Crystal	Symmetry	Case	Functional	Shear modulus (Hill average) [GPa]	Young's modulus (Hill average) [GPa]	Elastic constant C11 [GPa]	Elastic constant C12 [GPa]	Elastic constant C13 [GPa]	Elastic constant C33 [GPa]
Ni5Sn2	#123	lattice fixed to that of Pt5Sn2	MACE-MPA-0 (machine-learned potential)	16.98	39.92	40.18	1.15	14.76	49.02
In4TeSe2S	#156	-	SevenNet-l3i5+D3(BJ) (machine-learned potential)	9.89	26.30	53.37	26.81	14.41	29.94